Q: What does r²SCAN give for O migration by the interstitial mechanism in RuAl (Pm-3m) (remark: not checked against measurements)?
A: The 3D migration energy barrier Em without zero-point correction is 1.75 eV and the ZPE-corrected migration barrier for 3D diffusion is 1.73 eV.

Task: estimate the PBEsol on rescaled RPBE geometries result for interstitial Cl (Cl_i) diffusion in cubic Ni (Fm-3m) (ferromagnetically ordered) (remark: not checked against measurements).
Answer: 3D migration energy barrier Em without zero-point correction 0.66 eV and activation energy for three-dimensional migration including RPBE zero-point energy 0.64 eV